DFT results

MACE-MPA-0 (machine-learned potential) predicts that Co2HfSi2 (I4/mmm) (-1.6% biaxial strain in the (001) plane) has a strain energy of 5.705 meV atom⁻¹ and an average in-plane normal stress (+ tensile, − compressive) of -4.343 GPa.

PET-MAD-S 1.6 (machine-learned potential) gives sinoite (disilicon dinitride oxide) (uniaxial strain ε = +1% along [100]) a strain energy of 1.039 meV atom⁻¹ and a σ (uniaxial, tension positive) of 2.817 GPa.

PET-OMAD-S (machine-learned potential) gives La$_2$AgZnSb$_4$ (P$\bar{4}$m2, no. 115) ((001) biaxial strain, ε = -2%) a strain energy of 6.609 meV atom⁻¹ and an average in-plane normal stress (+ tensile, − compressive) of -2.107 GPa.

PET-OMat-S+D3(BJ) (machine-learned potential) predicts that GeSi$_3$O$_8$ (C2, no. 5) ((001) biaxial strain, ε = -1.5%) has a strain energy of 1.236 meV atom⁻¹ and an average in-plane normal stress (+ tensile, − compressive) of -0.948 GPa.